DFT (PBEsol) run on orthorhombic Ni₆Pt₅V(001) surface (Immm, orthorhombic), 5.6 Å film finished: mean distance to the nearest neighbour = 2.501 Å, distance between the film's outermost nuclei = 3.743 Å, shortest distance between two atoms = 2.456 Å
BEEF-vdW run on B2 AlIr finished: density of states within about 0.4 eV of the Fermi level = 0.380 states/eV per atom
DFT (r2SCAN) run on tetragonal BiSn₂Pd₉ (P4/mmm, tetragonal) finished: lattice constant a = 4.039 Å, lattice constant c = 12.08 Å
hybrid DFT (HSE06) run on La4Zn3Si5 (P-6m2), In substituting for Zn (site 2 of 2), 1 in 9 (remark: doubtful) finished: substitution energy = 0.3 eV
rev-vdW-DF2 run on trigonal Al₂Ca₂Se₅ (P3̄m1, trigonal) finished: calculated widest gap near the Fermi level = 0.703 eV, calculated gap between filled and empty levels = 0.703 eV
SevenNet-0 (machine-learned potential) run on tetragonal Al₂InIr₃ (P4/mmm, tetragonal), neutral missing iridium atom (8-fold site), 24-atom cell, from the pure elements finished: formation energy = 1.2 eV
DFT (PBEsol) run on tetragonal AgRhCa₂N (P4/mmm, tetragonal), neutral silver-on-rhodium antisite defect, 30-atom cell finished: density of states within about 0.4 eV of the Fermi level = 0.386 states/eV per atom
r2SCAN+rVV10 run on Ca2HgI4 (R-3m), neutral Ca-on-I antisite (site 1 of 2), 28-atom cell (remark: doubtful) finished: net spin moment of the cell = 0.333 μB, largest spin moment on one atom = 0.058 μB
MS1 run on C15 Cr₂Ti, lanthanum-on-titanium substitution, 1 in 8 finished: substitution energy = 3.7 eV
r2SCAN+D4 run on monoclinic CuAgS₆ (C2/m, monoclinic), 2D slab, 1 layer finished: density of states within about 0.2 eV of the Fermi level = 0.339 states/eV per atom
DFT (r2SCAN) run on trigonal Cu₃Ni₂Pt(112̄0) surface (P3m1, trigonal), 6.5 Å film finished: density of states within about 0.2 eV of the Fermi level = 0.639 states/eV per atom, spin polarisation near the Fermi level = -44.59 %, largest spin moment on one atom = 1.116 μB
DFT (PBEsol) run on tetragonal NbFeGe₂(100) surface (P4/nmm, tetragonal), 7.2 Å film finished: mean distance to the nearest neighbour = 2.484 Å, distance between the film's outermost nuclei = 5.667 Å, shortest distance between two atoms = 2.363 Å